DFT results

pyrochlore La2Hf2O7 (Fd-3m) was studied in HSEsol, where its volume per atom equals 13.8 A^3/atom. Na3V3O8 (P-3) was studied in r²SCAN+U, where its volume per atom equals 12.5 A^3/atom. Within r2SCAN, Ca5P8 (C2/m) is found to have a volume per atom of 22.5 A^3/atom. Within r2SCAN, Sc5In3 (P6_3/mcm) is found to have a volume per atom of 23.9 A^3/atom.